{"compound": "Mg3IrO6", "space_group": "R-3", "method": "HSE06", "formation energy [eV per atom]": -1.87}
{"compound": "strontium cadmium aluminum fluoride (SrCdAlF7)", "space_group": "P2_1/c", "method": "r2SCAN", "formation energy [eV per atom]": -3.56}